DFT results

With rev-vdW-DF2, we obtain for the cleavage of adsorbed Ta(CH₃O)₂N into adsorbed Ta(CH₃O)₂ and one N adatom on the N-terminated (101̄1) face of epsilon-TaN a transition-state Ta–N bond length for the bond being broken of 3.38 angstrom, a ν_imag of the transition state (magnitude, slab frozen) of 12 cm⁻¹, a net Bader charge of the adsorbate at the transition state of -0.76 e and a ZPE correction to the forward barrier of -0.03 eV.